Computed values

Within r2SCAN+rVV10, C10H9NO6 [P-1] is found to have a volume of 9.2 Å³/atom.